At the r2SCAN+rVV10 level, layered hexagonal (held flat) GaN with Be on 16.7% of the cation sites and Hf on 16.7% of the cation sites (stress-free, one quasi-random Ga32Be8Hf8N48 cell) shows a mean Bader charge on Ga atoms of 1.68 e, a mean Bader charge on Be atoms of 1.74 e, a mean Bader charge on Hf atoms of 2.36 e and a mean Bader charge on N atoms of -1.80 e.
At the r2SCAN+rVV10 level, the antipolar Pbca phase of ZrO2 with Ga and V substituted on 3.12% and 3.12% of the cation sites, respectively (stress-free, Zr30GaVO64 SQS supercell, one configuration) shows a mean Bader charge on Ga atoms of 2.02 e, a mean Bader charge on Zr atoms of 2.69 e, a mean Bader charge on V atoms of 2.33 e and a mean Bader charge on O atoms of -1.33 e.
At the r2SCAN+rVV10 level, layered hexagonal (held flat) GaN with Li on 12.5% of the cation sites and Ta on 12.5% of the cation sites (stress-free, one quasi-random Ga36Li6Ta6N48 cell) shows a mean Bader charge on Ga atoms of 1.69 e, a mean Bader charge on Ta atoms of 2.54 e, a mean Bader charge on Li atoms of 0.88 e and a mean Bader charge on N atoms of -1.69 e.